## Hf<sub>2</sub>GeN (space group P6<sub>3</sub>/mmc), O replacing N (ON), 1 out of 8
SevenNet-0 (machine-learned potential) results
substitution energy E<sub>sub</sub>: -0.64 eV

## CaIrB (space group C2/m), (100) surface, 7.0 Å film
DFT (PBEsol) results
DOS near E<sub>F</sub> (about ±0.2 eV): 0.637 states/eV per atom

## La<sub>6</sub>RhSb<sub>2</sub> (space group P31m), Sn replacing Sb (SnSb), 1 out of 6
hybrid DFT (HSE06) results
remark: doubtful: it includes the strain energy of another functional's geometry
substitution energy E<sub>sub</sub>: 1.05 eV

## BaCaRh2Ge2 (space group P4mm), neutral Rh-on-Ge antisite (site 1 of 2), 24-atom cell, from the pure elements
hybrid DFT (HSE06) results
remark: doubtful: it includes the strain energy of another functional's geometry
E<sub>f</sub>: 1.88 eV

## Ti2GaC MAX phase (space group P63/mmc), Ta substituting for Ti, 1 in 16
DFT (r2SCAN) results
substitution energy E<sub>sub</sub>: 0.23 eV

## CdHg<sub>4</sub>Zn<sub>3</sub>S<sub>8</sub> (space group P3m1), Al replacing Zn (AlZn) (site 3 of 3), 1 out of 9
DFT (PBEsol) results
substitution energy E<sub>sub</sub>: 0.00 eV

## Ba<sub>3</sub>In<sub>2</sub>As<sub>2</sub>P<sub>2</sub> (space group Cm)
DFT (PBEsol) results
heat of formation: -0.81 eV/atom

## BaW<sub>2</sub>O<sub>6</sub> (space group C2/m), Mn replacing W (MnW), 1 out of 8
DFT (r2SCAN) results
total magnetization of the cell: 5 Bohr magnetons
maximum local spin moment: 4.203 Bohr magnetons

## Zr<sub>2</sub>NiAl<sub>8</sub> (space group P4/mmm), neutral Al-on-Zr antisite defect (AlZr), pure-element reservoirs, 33-atom supercell
TM results
remark: doubtful: it includes the strain energy of another functional's geometry
E<sub>f</sub>: 2.25 eV

## Y<sub>4</sub>N<sub>2</sub>S<sub>2</sub>Se (space group C2/m)
hybrid DFT (HSE06) results
computed maximum gap around the Fermi energy: 2.287 eV
computed electronic gap between occupied and empty levels: 2.287 eV

## (100)-oriented Rh<sub>3</sub>Pt surface (space group I4/mmm), 9.5-Å-thick slab
DFT (LDA) results
remark: doubtful: it includes the strain energy of another functional's geometry
surface energy γ: 2.88 J m⁻²

## (001)-oriented γ-MnO<sub>2</sub> surface (space group C2/m), 6.0-Å-thick slab
hybrid DFT (HSE06) results
remark: not the ground state
magnetic moment per atom: 1.00 Bohr magnetons per atom

## Au3Cu (space group Pmmm), (110) surface, 8.1 Å film
DFT (LDA) results
vacuum work function: 5.38 eV

## (100)-oriented Fe<sub>8</sub>Co<sub>2</sub>Si surface (space group C2/m), 13.7-Å-thick slab
hybrid DFT (HSE06) results
DOS near E<sub>F</sub> (about ±0.2 eV): 0.256 states/eV per atom
DOS spin polarization near E<sub>F</sub>: -9.55 %
maximum local spin moment: 3.234 Bohr magnetons

## (100)-oriented Nb<sub>5</sub>V surface (space group C2/m), 4.8-Å-thick slab
DFT (r2SCAN) results
average distance from each atom to its closest neighbor: 2.666 Å
height difference between the highest and lowest nuclei in the film: 2.817 Å
minimum interatomic distance: 2.649 Å

## Ga<sub>4</sub>N<sub>3</sub>P, (11-20) surface slab, approximately 8 Å thick, indexed in the ordered unit cell, with Sb on the outermost P sites
DFT (PBEsol) results
EA: 4.26 eV